First-principles data

[HSE06 ΔSCF on r2SCAN+rVV10 geometries] clean Ge(100)-p(2×2) with buckled dimers, surface Ge atom (bonded to 3 Ge, and to Ti of the adsorbate; 0.4 Å below the adsorbate-free surface's top heavy atom) beside intact adsorbed TiCl4, coverage 0.78 per nm² (remark: its lab check passed, but had no case like this; a 3p hole stands in for the 3d one): Ge 3d5/2 BE (vs. E_vac of the adsorbate-free surface, one-point calibration to experiment) = 33.67 eV, ΔEB(Ge 3d5/2) relative to the substrate line = -0.15 eV